Simulation summary

Ba₃ZrTi₂O₉ in Cmm2, neutral barium monovacancy (V_Ba) (site 2 of 2), 30-atom simulation cell | r2SCAN meta-GGA (remark: doubtful) | net spin moment of the cell 2 μB
MgTiO3 in C2/m, N substituting for O (3-fold site), 1 in 18 | GGA-PBEsol | net spin moment of the cell 0.999 μB | largest spin moment on one atom 0.494 μB
WMoS₄ in P6̄m2, scandium substitutional on tungsten (Sc_W), substitution level 1/4 | vdW-DF-C09 (remark: doubtful: the moment doesn't fit the electron count, so bands are partly filled on this k-mesh) | net spin moment of the cell 1.104 μB | largest spin moment on one atom 0.203 μB
W₂SSe₃ in P3̄m1, neutral tungsten monovacancy (V_W) (next to 6 Se), 36-atom simulation cell | GGA-PBE (remark: doubtful) | net spin moment of the cell 0.249 μB | largest spin moment on one atom 0.046 μB
In₂Al₂Se₃Te₃, neutral tellurium antisite on the indium site (Te_In) (5-fold site) in a sheet, 20-atom simulation cell | GGA-PBEsol (remark: doubtful) | net spin moment of the cell 0.333 μB | largest spin moment on one atom 0.062 μB
CaMgF₄ in P4/mmm, scandium substitutional on calcium (Sc_Ca), substitution level 1/4 | r2SCAN meta-GGA | net spin moment of the cell 0.968 μB | largest spin moment on one atom 0.764 μB
alumina (Al₂O₃) in Pnnm, phosphorus substitutional on oxygen (P_O) (2-fold site), 8.33% P-doped | r2SCAN+rVV10 | net spin moment of the cell 1 μB | largest spin moment on one atom 0.362 μB
ScCu₂InO₄ in C2/m, nitrogen substitutional on oxygen (N_O) (site 1 of 2), ε_biaxial = -0.75%, strain plane (001) in the ordered-cell basis, doping level 1/16 | GGA-PBE | net spin moment of the cell 1 μB | largest spin moment on one atom 0.206 μB
SnGe3O8 in Cmmm, neutral Ge vacancy (site 1 of 2), 24-atom cell | GGA-PBEsol | net spin moment of the cell 3.969 μB
SnC3O8 in C2, Al substituting for C (site 2 of 2), 1 in 6 | vdW-DF2 | net spin moment of the cell 1 μB | largest spin moment on one atom 0.198 μB
PbCdI₄ in R3̄m, neutral iodine monovacancy (V_I) (next to 3 Cd), 24-atom simulation cell | PBE+D3 (remark: doubtful) | net spin moment of the cell 0.000 μB | largest spin moment on one atom 0.000 μB
In₃GaSe₃S in P3m1, arsenic substitutional on sulfur (As_S), substitution level 1/4 | PBE+D4 (remark: doubtful: the moment doesn't fit the electron count, so bands are partly filled on this k-mesh) | net spin moment of the cell 0.551 μB | largest spin moment on one atom 0.122 μB
Cd5SSe4 in Cm, In substituting for Cd (site 2 of 5), 1 in 15 | WC (remark: doubtful: the moment doesn't fit the electron count, so bands are partly filled on this k-mesh) | net spin moment of the cell 0.539 μB | largest spin moment on one atom 0.049 μB
KSbP₂S₇ in C2, neutral antimony antisite on the sulfur site (Sb_S) (site 1 of 4), 33-atom simulation cell | AM05 | net spin moment of the cell 1 μB | largest spin moment on one atom 0.684 μB
LiC in Immm, neutral lithium antisite on the carbon site (Li_C), 32-atom simulation cell | GGA-PBE | net spin moment of the cell 1 μB | largest spin moment on one atom 0.382 μB
HfSnSe₄ in P3̄m1, chlorine substitutional on selenium (Cl_Se) (next to 3 Hf), substitution level 1/16 | WC (remark: doubtful) | net spin moment of the cell 0.333 μB | largest spin moment on one atom 0.070 μB
MgCdF₄ in P4/mmm, neutral magnesium monovacancy (V_Mg), 24-atom simulation cell | GGA-PBEsol | net spin moment of the cell 1.964 μB | largest spin moment on one atom 0.101 μB
Sn2TiGeSe8 in P-4, In substituting for Sn, 1 in 4 | GGA-PBE | net spin moment of the cell 0.954 μB | largest spin moment on one atom 0.083 μB
willemite-II silicon nitride, aluminum substitutional on silicon (Al_Si), 16.7% Al-doped | rSCAN | net spin moment of the cell 1 μB | largest spin moment on one atom 0.112 μB
Al₄Ga₃P₅As₂ in R3m, lead substitutional on aluminum (Pb_Al) (site 4 of 4), 25% Pb-doped | r2SCAN meta-GGA (remark: doubtful: the moment doesn't fit the electron count, so bands are partly filled on this k-mesh) | net spin moment of the cell 0.759 μB | largest spin moment on one atom 0.154 μB
2H-MoS2 in P63/mmc, Fe substituting for Mo, under +0.75% of biaxial strain in the (0001) plane, 1 in 8 | r2SCAN+rVV10 | net spin moment of the cell 2 μB | largest spin moment on one atom 2.341 μB
GaAlP₂ in Pmn2₁, neutral phosphorus monovacancy (V_P) (next to 1 Al and 3 Ga), biaxial ε∥ = +1.5% on (001), 32 atoms/cell | GGA-PBEsol (remark: doubtful: the moment doesn't fit the electron count, so bands are partly filled on this k-mesh) | net spin moment of the cell 0.521 μB | largest spin moment on one atom 0.067 μB
Ga4Al2P5As in Pmm2, neutral Ga-on-P antisite (site 5 of 5), 48-atom cell | r2SCAN meta-GGA (remark: doubtful: the moment doesn't fit the electron count, so bands are partly filled on this k-mesh) | net spin moment of the cell 1.288 μB | largest spin moment on one atom 0.144 μB
ScBi₂GaO₆ in R3, germanium substitutional on bismuth (Ge_Bi) (site 1 of 2), substitution level 1/8 | GGA-PBEsol | net spin moment of the cell 0.998 μB | largest spin moment on one atom 0.311 μB
MgZnO₂ in Cm, neutral zinc monovacancy (V_Zn) (site 1 of 4), 32-atom simulation cell | AM05 | net spin moment of the cell 2.001 μB | largest spin moment on one atom 0.420 μB
MgCdHgSe₃ in P3m1, neutral magnesium monovacancy (V_Mg), 24-atom simulation cell | revPBE (remark: doubtful: the moment doesn't fit the electron count, so bands are partly filled on this k-mesh) | net spin moment of the cell 0.792 μB | largest spin moment on one atom 0.088 μB
Bi₂VAsO₈ in C2, silicon substitutional on bismuth (Si_Bi) (site 2 of 2), substitution level 1/4 | PBE0 (remark: doubtful) | net spin moment of the cell 0.000 μB | largest spin moment on one atom 0.000 μB
wurtzite aluminum nitride in P6₃mc, oxygen substitutional on nitrogen (O_N), substitution level 1/18 | GGA-PBE (remark: doubtful) | net spin moment of the cell 0.481 μB | largest spin moment on one atom 0.025 μB
SnSi4C5 in I-4, neutral Si vacancy, 30-atom cell | GGA-PBEsol | net spin moment of the cell 2 μB | largest spin moment on one atom 0.312 μB
vacancy-ordered double perovskite rubidium hexabromoplatinate, neutral bromine monovacancy (V_Br), 36-atom simulation cell | GGA-PBE | net spin moment of the cell 0.997 μB | largest spin moment on one atom 0.447 μB
HfSi₂N₄ in Pm, neutral nitrogen monovacancy (V_N) (site 8 of 8), 28-atom simulation cell | DFT-LDA (remark: doubtful) | net spin moment of the cell 0.492 μB | largest spin moment on one atom 0.057 μB
GaAlAsSb in Pmm2, iron substitutional on gallium (Fe_Ga), 12.5% Fe-doped | GGA-PBE (remark: doubtful: the moment doesn't fit the electron count, so bands are partly filled on this k-mesh) | net spin moment of the cell 3.862 μB | largest spin moment on one atom 3.026 μB